First-principles data

hybrid DFT (HSE06) gives AuAgSr2Ba2O4F2 (#12) (m/n superlattice, m = 4, n = 4) a crystallographic density Dx of 5.601 g cm⁻³, a mean distance to the closest neighbouring atom of 2.265 angstrom, an a-axis lattice constant of 17.90 angstrom, a b-axis length of 4.045 angstrom, a lattice parameter c of 14.14 angstrom and a β angle of the conventional unit cell of 97.14 °.

DFT (r2SCAN) predicts that Ni5Fe (#65) has a DOS within ~0.4 eV of EF of 0.782 states/eV per atom, a near-EF spin polarization of -64.12 % and a highest spin magnetic moment among all atomic sites of 3.118 μB.

DFT (LDA) predicts that Ge2BiAsSe2 (#11) (m/n superlattice, m = 2, n = 2) (remark: doubtful: it includes the strain energy of another functional's geometry) has a formation enthalpy of -0.02 eV per atom.

DFT (LDA) predicts that a 2D sheet of silicon phosphide (180°-twisted bilayer with P in the hollow position) has a VBM depth below vacuum of 5.43 eV.

PET-MAD-S 1.6 (machine-learned potential) gives TiZrTe2 (#187) (m/n superlattice, m = 2, n = 2) a volume of 22.9 Å3/atom.

WC predicts that ZnFe2Si (#123) has a net magnetic moment μ of 0.34 μ_B/atom.

N12 gives Zr2Hf2C2SeS (#187) (m/n superlattice, m = 3, n = 3) a volume of 14.9 Å3/atom.

DFT (r2SCAN) gives NiCuCoSi3 (#160) a DOS within ~0.4 eV of EF of 0.441 states/eV per atom.

LDA (VWN) predicts that Pt4Fe2WMo (#123) (m/n superlattice, m = 1, n = 1) has a DOS within ~0.4 eV of EF of 0.759 states/eV per atom, a near-EF spin polarization of -27.60 % and a highest spin magnetic moment among all atomic sites of 2.842 μB.

hybrid DFT (HSE06) predicts that tetragonal PbTiO3 (P4mm) has an a-axis lattice constant of 3.810 angstrom, a lattice parameter c of 4.647 angstrom, a crystallographic density Dx of 7.459 g cm⁻³, a mean distance to the closest neighbouring atom of 1.970 angstrom and an avg. distance from Pb to its 8 NNs of 2.644 angstrom. Experiment gives it a = 3.896 Å (perovskite cell, c/a 1.063) and a density of 7.999 g/cm³ (tetragonal, single crystal).

DFT (PBEsol) predicts that InAlRh2 (#166) (m/n superlattice, m = 4, n = 4) has a volume of 14.8 Å3/atom.

DFT (r2SCAN) gives Cu2Rb2SSe (#38) an electron effective mass m* of 0.39 m0.